Calculated properties

Ca12N4As3P [Pm, #6] by rev-vdW-DF2 (remark: doubtful: it includes the strain energy of another functional's geometry) → ΔE_mix vs. Pnma Ca3NAs and Pnma Ca3NP 1.708 meV per atom